DFT results

According to DFT-LDA, the (0001) surface of Cu3Si (space group P63/mmc, hexagonal) (slab thickness = 10.2 Å) has a work function Φ of 5.22 eV.
According to MACE-MPA-0 (machine-learned potential), the Al_Ga× defect in GaAl5As5Sb (space group P3m1, trigonal) (pure-element reservoirs, 48-atom supercell) has a formation energy E_f of -0.21 eV.
At the r2SCAN+D3(BJ) level, a 2D slab of Ti2CF2 MXene (3-layer) shows a work function Φ of 4.62 eV.
At the r²SCAN level, the N_O defect (site 3 of 3) in BaI2O6 (space group C2/c, monoclinic) (1 out of 24) shows a calculated E_gap (HOMO-LUMO) of 1.467 eV.
According to r2SCAN+SOC, the Mo_Ta defect in TaNbCo3Cu (space group Amm2, orthorhombic) (1 out of 6) (remark: doubtful: it includes the strain energy of another functional's geometry) has a substitution energy of 0.53 eV.
According to HSE, Au3Ag2 (space group P4/m, tetragonal) has a density of states within about 0.2 eV of the Fermi energy of 0.216 states/eV per atom.
At the SevenNet-l3i5 (machine-learned potential) level, Rb2Sb2Al2O7 (space group P-3m1, trigonal) shows a formation enthalpy of -2.16 eV/atom.
At the HISS level, Li2CaBr4 (space group C2/m, monoclinic) shows an electron effective mass of 0.38 mₑ.
According to r2SCAN+rVV10, Mn substituting for V in V3Co (space group Pm-3n) (1 in 24) (remark: doubtful) has a substitution energy of 0.23 eV.
At the r2SCAN-L level, Ag13In3 (space group Amm2, orthorhombic) (remark: doubtful) shows a density of states within about 0.4 eV of the Fermi energy of 0.262 states/eV per atom.
At the rVV10 level, the Sb_Se defect in TeOSe (space group P21/m, monoclinic) (1 out of 8) shows a substitution energy of 1.13 eV.
At the r2SCAN+rVV10 level, the Hg_In defect (6-fold site) in brownmillerite Sr2In2O5 (1 out of 8) shows a net spin magnetic moment per cell of 1 μ_B and a maximum local spin moment of 0.235 μ_B.
According to GGA-PBEsol, the (110) surface of SnS (space group I4/m, tetragonal) (slab thickness = 11.8 Å) has an ionization potential (IP) of 5.33 eV. In the lab, SnS (Pnma) shows an ionisation energy of 4.71 eV (single crystal, 300 K, XPS).
At the GGA-PBEsol level, the (11-20) surface of Co4PdNi (space group P3m1, trigonal) (slab thickness = 5.1 Å) shows a work function Φ of 4.61 eV.
At the r²SCAN level, the Sn_Zn defect (site 4 of 7) in MgZn7O8 (space group R3m, rhombohedral) (1 out of 21) shows a net spin magnetic moment per cell of 0.000 μ_B and a maximum local spin moment of 0.000 μ_B.
According to PBEsol+DMFT, the (100) surface of CoNi3Cu2 (space group Pmn21, orthorhombic) (slab thickness = 3.7 Å) has a largest persistent d-electron local moment in the paramagnet of 1.612 μ_B, a largest unscreened (instantaneous) d-shell local moment of 1.851 μ_B and a QP mass enhancement of 4.938.